First-principles data

* one K atom on a free-standing trigonal-prismatic (1H) WSe2 monolayer with two adjacent Se top-bottom pairs missing, at the transition state for passing through: r2SCAN+rVV10 distance from the sheet's mid-plane 0.04 angstrom, K Bader charge 0.71 e, Hirshfeld magnetic moment of K 0.01 μB, M_tot 1 μB, shortest K–W distance d_min 2.85 angstrom, shortest K–Se distance d_min 3.23 angstrom
* monoclinic (P21/c) Hf0.5Zr0.5O2 where Y occupies 6.25% of the cation sites and F occupies 3.12% of the anion sites, stress-free, one quasi-random Hf15Zr15Y2O62F2 cell: r2SCAN+rVV10 mean Born effective charge on Y atoms 3.98 e, mean Born effective charge on Hf atoms 5.15 e, mean Born effective charge on Zr atoms 5.22 e, mean Born effective charge on O atoms -2.59 e, mean Born effective charge on F atoms -1.53 e
* *CCCHO → *CHCC + *O over Rh(211): rev-vdW-DF2 transition-state C–O bond length for the bond being broken 1.94 angstrom, imaginary frequency of the transition state (magnitude, rigid slab) 424 cm-1, net atomic Bader charges summed over the adsorbate in the transition state -1.16 e, ZPE(TS) − ZPE(reactant state) -0.08 eV
* zinc blende gallium arsenide [F-43m], interstitial Ir, net spin 2 μB at charge +1 and 1 μB at charge 0, in a metastable form at charge +1: HSE06 hybrid DFT (remark: the spin is unsure; such energies were too low in their lab check) E_em for electron capture at q = +1 (vertical, if radiative) 0.73 eV, vertical electron photoionization energy of the defect in charge state 0 1.26 eV, vertical photoluminescence energy for hole capture at charge 0 0.09 eV, E_opt (vertical), hole photoionization to the valence band from charge +1 0.62 eV